When the (11-20) LiPt surface (P-6m2, #187) (4.1 Å thick film) is calculated with PBE (remark: doubtful), the density of states within about 0.2 eV of the Fermi level is 0.883 states/eV per atom.